| formula | space group | case | functional | density of electronic states g(E) within roughly 0.4 eV on either side of the Fermi level [states/eV per atom] | spin polarisation near the Fermi level [%] | total magnetic moment per cell [μB] | maximum spin magnetic moment on a single atom [μB] |
|---|---|---|---|---|---|---|---|
| CoPdSi | P4/nmm | Al_Si, 1 in 8 | r2SCAN+rVV10 | 0.628 | -61.02 | 6.179 | 1.180 |